compound	symmetry	system	theory	remark	result
rhombohedral Hg3ZnSTe3	R3m	shear strain of +1.8% between the [11-20] and [0001] directions	r2SCANh	-	calculated smallest direct gap 0.540 eV
tetragonal CdAl2O4 (cadmium aluminum oxide)	P-42m	fixed CdGa2O4 cell	WC	-	calculated smallest direct gap 2.044 eV
tetragonal SrCaSn2O6	P4/mmm	-	evGW0@r2SCAN	-	calculated smallest direct gap 3.941 eV; median energy of optical transitions 11.18 eV
tetragonal PbZn4Se5	I-4m2	-	MS0	-	calculated smallest direct gap 1.544 eV
monoclinic Ba2SiSSe3	P21/m	-	OFR2	-	calculated smallest direct gap 2.599 eV
monoclinic C6Br6	P21/c	-	B3PW91	-	calculated smallest direct gap 4.053 eV
trigonal In2Al6Sb5As3	P3m1	-1.5% equibiaxial strain in (0001)	r2SCAN meta-GGA	doubtful: the gap is so narrow that the bands may be crossed or inverted	calculated smallest direct gap 0.112 eV
CsHI2	I4/mcm	-	HSE06 hybrid DFT	-	calculated smallest direct gap 4.856 eV; directionally averaged hole effective mass (harmonic mean) 0.990 m_e
LiBaSr3B3N6	R-3m	-	r2SCAN meta-GGA	-	calculated smallest direct gap 3.565 eV
C3H5N9	P-1	+3% biaxial strain in the (001) plane	GW (G0W0@HSE06)	-	calculated smallest direct gap 7.026 eV
orthorhombic Li2SrPH	Cmcm	-	HLE17	-	calculated smallest direct gap 2.151 eV
monoclinic Sr3Mg2P4	C2/m	+2% equibiaxial strain in (100)	r2SCAN0	doubtful	calculated smallest direct gap 1.420 eV
Cd6MgZnS6Se2	Fmm2	+2.4% biaxial strain in the (010) plane	WC	-	calculated smallest direct gap 0.888 eV
monoclinic GeClBr	C2/m	pressurized to 4 GPa	DSH	-	calculated smallest direct gap 3.321 eV
monoclinic As2SSe2	C2/m	-	DFT-LDA	-	calculated smallest direct gap 0.675 eV
rhombohedral CsBiSSe	R3m	-0.8% equibiaxial strain in (0001)	r2SCAN meta-GGA	-	calculated smallest direct gap 1.937 eV